Crystal & Space group & Case & Theory & Remark & Result \\
\hline
Fe3Pt6MnNi2 & C2/m & - & r2SCAN+rVV10 & not the ground state & formation energy -0.34 eV/atom \\
B$_6$ErV$_8$ & No. 6 & large pair separation & PBEsol & doubtful & pairwise interaction energy ΔE$_{int}$ (positive = repulsive) -0.835 eV \\